compound  symmetry  method  E_form [eV atom⁻¹]
NaNbS2  P63/mmc  DFT-r2SCAN  -1.43
LiReOs2  Fm-3m  DFT-r2SCAN  0.08
tetragonal BaMnCoP₂  P4/nmm, no. 129  DFT-r2SCAN  -0.94
RbCuMnF6  C2/c  r2SCAN+rVV10  -2.62
tetragonal SrIr₄B₄  I4/m, no. 87  DFT-r2SCAN  -0.44
MnP2O6  Ibam  r2SCAN+rVV10  -2.28
SrMnHf2O6  Pmn21  r2SCAN+U  -3.37
monoclinic Bi₉O₈Te₃  C2/m, no. 12  DFT-r2SCAN  -0.87
tetragonal CuFeCl₄  P4̄2c, no. 112  DFT-r2SCAN  -0.98
cubic PbSb₂F₁₂  Pa3̄, no. 205  DFT-r2SCAN  -2.52
LuHfIr2  Fm-3m  DFT-PBE  -0.87
monoclinic K₂FeAu(CN)₄  P2/m, no. 10  DFT-r2SCAN  0.01
rhombohedral TlAcTe₂  R3̄m, no. 166  HSEsol  -1.29
triclinic KIn₄Cl₅  P1̄, no. 2  r2SCAN+rVV10  -1.22
tetragonal Sr₂MgIrO₆  I4/m, no. 87  DFT-r2SCAN  -2.32
orthorhombic BaSrCrF₆  Pmmm, no. 47  r2SCAN+U  -3.52